| Formula | Symmetry | Functional | Result |
|---|---|---|---|
| Sr2YAlCr2O7 | Ima2 | r²SCAN+U | Vzz at the Sr nucleus 3.53 ×10²¹ V/m²; electric field gradient asymmetry η at the strontium nucleus 0.46; unsigned quadrupole coupling constant (QCC) of Sr 26.0 MHz; highest Sr NQR frequency 4.26 MHz; Vzz at the Y nucleus -3.25 ×10²¹ V/m²; electric field gradient asymmetry η at the yttrium nucleus 0.21 |
| Ba4PdCu | P2/m | r²SCAN+rVV10 | Vzz at the Pd nucleus -1.39 ×10²¹ V/m²; electric field gradient asymmetry η at the palladium nucleus 0.43; unsigned quadrupole coupling constant (QCC) of Pd 22.2 MHz; highest Pd NQR frequency 6.44 MHz; Vzz at the Cu nucleus -1.23 ×10²¹ V/m²; electric field gradient asymmetry η at the copper nucleus 0.50 |
| Pr5Sn3 | P63/mcm | r2SCAN | Vzz at the Sn nucleus 11.4 ×10²¹ V/m²; electric field gradient asymmetry η at the tin nucleus 0.11 |
| Ba8RhAs3Cl4 | R-3m | r²SCAN+rVV10 | Vzz at the Rh nucleus 0.31 ×10²¹ V/m²; electric field gradient asymmetry η at the rhodium nucleus 0.00; Vzz at the As nucleus 3.81 ×10²¹ V/m²; electric field gradient asymmetry η at the arsenic nucleus 0.14; unsigned quadrupole coupling constant (QCC) of As 28.7 MHz; highest As NQR frequency 14.4 MHz |